First-principles data

Au2 Ca1 Mg2 (I4/mmm, tetragonal) by LDA -> lowest optical phonon frequency at Γ (imaginary shown as negative) 73.81 cm⁻¹